Calculated properties

Compound  Space group  Method  Elastic constant (C46) [GPa]
La2CoRu intermetallic  P21/m, #11  r²SCAN  -2.2